Compound; Space group; System; Functional; Remark; Result
ordered Cd0.5Hg0.5S0.25Se0.75; R3m; P-on-Se substitution (next to 3 Cd and 1 Hg), on 1 of 12 sublattice sites; r2SCAN; -; "a-axis lattice constant 4.285 Å; unit-cell edge length c 42.39 Å; average distance from the dopant site to its 4 nearest neighbors 2.485 Å; relative change in mean atomic volume -1.109 %"
vanadium aluminum carbide MAX phase; -; -; AM05; -; DOS within ~0.4 eV of E_F 0.545 states/eV per atom
LiCuRuBr6; R3; -; rev-vdW-DF2; -; net spin moment 0.22 μB per atom
Sb2SnSe5; P1; neutral Se-on-Sb antisite (site 1 of 2), 32-atom cell, from the pure elements; r2SCAN; doubtful: it includes the strain energy of another functional's geometry; formation enthalpy 1.28 eV
ordered Hf0.375Zr0.625N; R-3m; F-on-N substitution (next to 3 Hf and 3 Zr), on 1 of 16 sublattice sites; N12; -; DOS within ~0.4 eV of E_F 0.331 states/eV per atom
AuInTe2; -; neutral vacancy on the Au sublattice in a sheet, 32 atoms/cell; r2SCAN+D3(BJ); -; "total spin moment m_s of the cell 1 μ_B; max. atomic spin moment m_s 0.297 μ_B"
TiV5; Cmmm; (100) surface, 6.5 Å film; PBEsol; -; vacuum work function 4.87 eV
IrAg2CuAl4; P3m1; -; rev-vdW-DF2; -; DOS within ~0.4 eV of E_F 0.248 states/eV per atom
Sr2MgIr4Sb3; P-4m2; Pb substituting for Sb (5-fold site), 1 in 12; r2SCAN+SOC; -; DOS within ~0.4 eV of E_F 0.474 states/eV per atom
rhombohedral bismuth ferrite; -; Hf-on-Bi substitution, on 1 of 6 sublattice sites; HSE06; doubtful: it includes the strain energy of another functional's geometry; substitution energy E_sub -5.85 eV
CaLaNiCu; Amm2; -; r2SCAN; -; "a-axis lattice constant 4.120 Å; b 4.012 Å; unit-cell edge length c 11.25 Å; volumetric mass density 5.380 g/cc; mean nearest-neighbour distance 2.756 Å; shortest nearest-neighbor distance 2.521 Å"
Sr2Zn5Ge3; Cmm2; Al-on-Zn substitution (next to 1 Ge and 4 Zn), on 1 of 15 sublattice sites; PBEsol; doubtful; substitution energy E_sub 0.01 eV